First-principles data

| compound | case | functional | remark | result |
|---|---|---|---|---|
| bare Ir(111) surface | band of the C-H stretch of CH bonded to two C and Pt (2 modes per cell) at the reacting site after the step Pt(MeCp)Me3 → C9H15Pt* + H* (Pt(MeCp)Me3 dissociates at a C-H bond of the ring's methyl), slab model with a cell area of 1.0 nm² | r2SCAN+rVV10 | such values missed their lab check in r2SCAN+rVV10; the product may have lower forms | harmonic wavenumber of the band's lowest mode 3201 cm-1; harmonic wavenumber of the band's highest mode 3214 cm-1 |
| α-cristobalite SiO2(101) with a single-silanol density of 4.9 nm⁻² | band of the O-H stretch of hydrogen-bonded OH bonded to Si (2 modes per cell) at the reacting site before the step Hf-O-H* + GaMe3 → Hf-O-GaMe2* + CH4 (earlier: HfCl4 binds at O-H and loses Cl as HCl, then H2O replaces the grafted group's Cl with OH, releasing HCl (three times)), slab model with a cell area of 1.6 nm² | r2SCAN+rVV10 | such values missed their lab check in r2SCAN+rVV10 | harmonic wavenumber of the band's lowest mode 3331 cm-1; harmonic wavenumber of the band's highest mode 3359 cm-1; harmonic wavenumber (as seen by a field normal to the surface) 3355 cm-1; harmonic wavenumber (as seen by a field parallel to the surface) 3336 cm-1 |
| Si(001)-2×1 surface with an Ge top layer, clean apart from the reacting site | band of the bend of GeH bonded to Ge and two Si (2 modes per cell) at the reacting site after the step SiH2* → SiH* + H* (bridging neighbouring atoms of two dimers in one row (Ge and Ge)), slab model with a cell area of 2.4 nm² | r2SCAN+rVV10 | the product may have lower forms | harmonic wavenumber of the band's lowest mode 554 cm-1; harmonic wavenumber of the band's highest mode 575 cm-1 |